Compound & Space group & System & Method & Result \\
\hline
Y2ScAlN4 & R3m, rhombohedral & carbon dopant on a nitrogen site (C_N) (next to 3 Al and 3 Y), 1 out of 16 & PBEsol & unit-cell parameter a 3.268 Å; c lattice constant 31.40 Å; mean dopant-site bond length (CN = 6) 2.310 Å; per-atom volume change ΔV/V0 0.817 % \\
NiCuSi & F-43m, cubic & silver dopant on a copper site (Ag_Cu), 1 out of 8 & PBEsol & unit-cell parameter a 5.406 Å; mean dopant-site bond length (CN = 4) 2.415 Å; per-atom volume change ΔV/V0 2.044 % \\
NiCuAl3 & P3m1, trigonal & - & PBEsol & unit-cell parameter a 4.062 Å; c lattice constant 4.885 Å; crystal density 4.833 g cm⁻³; ⟨dNN⟩ 2.425 Å; min. internuclear distance 2.406 Å \\
Na2PdC2 & P-3m1 & B substituting for C, under -1.2% of biaxial strain in the (0001) plane (on the ordered crystal's own axes), 25% B & PBEsol & unit-cell parameter a 4.405 Å; c lattice constant 5.309 Å; avg. dopant–NN distance 1.411 Å; per-atom volume change ΔV/V0 1.589 % \\